Task: estimate the DFT-PBEsol result for C substituting for N (site 2 of 8) in ordered Ga₀.₈₇₅Al₀.₁₂₅N [Cm, #8] (x_C = 12.5%).
Answer: calculated gap between filled and empty levels 0.000 eV

Q: What does DFT-PBEsol give for Ga substituting for Sn in ordered Sn₀.₁Si₀.₉ [I4̄m2, #119] (1 in every 5 substituted)?
A: The calculated gap between filled and empty levels is 0.000 eV.

Task: estimate the DFT-PBE result for Sb substituting for Te (site 3 of 7) in Cd₃Hg₂Zn₂Te₇ [R3m, #160] (x_Sb = 4.76%).
Answer: calculated gap between filled and empty levels 0.000 eV

Q: What does optB88-vdW give for ordered Sn₀.₂₅Si₀.₂₅Ge₀.₅ [R3m, #160]?
A: The calculated gap between filled and empty levels is 0.000 eV.